Computed values

trigonal LaYLu$_2$O$_6$ (P$\bar{3}$m1) by DFT-LDA => formation energy per atom -3.85 eV atom⁻¹
orthorhombic ordered Mg$_{0.4}$Hg$_{0.6}$Se (Imm2) by LAK (remark: doubtful: it includes the strain energy of another functional's geometry) => formation energy per atom -0.58 eV atom⁻¹
triclinic Mg$_4$Hf$_2$SiGeN$_8$ (P1) by RPBE (remark: doubtful: it includes the strain energy of another functional's geometry) => formation energy per atom -0.81 eV atom⁻¹
Ge2CO2 (I-4m2) by PBE+D3(BJ) => formation energy per atom -0.68 eV atom⁻¹
monoclinic MnCr$_2$S$_4$ (C2/m) by MACE-MPA-0 (machine-learned potential) => formation energy per atom -0.67 eV atom⁻¹
trigonal MoRuN$_2$ (P3m1) by r²SCAN => formation energy per atom 0.06 eV atom⁻¹
VMoN2 (R-3m) by SevenNet-l3i5 (machine-learned potential) (remark: doubtful: it relaxed to a cell whose proportions differ from the given one's by over 8%) => formation energy per atom -0.57 eV atom⁻¹
hexagonal ThCu$_2$ (P6/mmm) by MACE-MPA-0 (machine-learned potential) => formation energy per atom -0.21 eV atom⁻¹
trigonal Au$_4$CuAgSn$_6$ (P3m1) by rSCAN (remark: doubtful: it includes the strain energy of another functional's geometry) => formation energy per atom -0.08 eV atom⁻¹
trigonal GeSiCSn (P3m1) by GGA-PBE (remark: doubtful: it includes the strain energy of another functional's geometry) => formation energy per atom 0.46 eV atom⁻¹
tetragonal Co$_6$InO$_8$ (I4/mmm) by PBE+U => formation energy per atom -1.24 eV atom⁻¹
cubic BaTiO$_3$ (Pm$\bar{3}$m) by SevenNet-l3i5 (machine-learned potential) => formation energy per atom -3.08 eV atom⁻¹ [measured: BaTiO3 (P4mm): formation enthalpy -1659.8 kJ/mol, or -3.4405 eV/atom (298 K)]
Sc2Ge2Te5 (P-3m1) by DFT-LDA => formation energy per atom -0.71 eV atom⁻¹
Na2AuAlCl6 (P4/mmm) by DFT-LDA => formation energy per atom -1.31 eV atom⁻¹
orthorhombic Na$_2$ZnSiO$_4$ (C222$_1$) by MACE-MPA-0+D3(BJ) (machine-learned potential) => formation energy per atom -2.33 eV atom⁻¹
rhombohedral IrV$_2$RuO$_6$ (R3) by r2SCAN+rVV10 (remark: doubtful: it includes the strain energy of another functional's geometry) => formation energy per atom -1.80 eV atom⁻¹